{"formula": "cyclo[CH2CH2CH2CH2CH2CH]* → cyclo[CH2CH2CH2CH2CHCH]* + H* on Co(0001)", "xc": "optB88-vdW//rev-vdW-DF2", "remark": "the same calculation in rev-vdW-DF2 missed its lab check", "activation barrier from the adsorbed reactant [eV]": 0.40}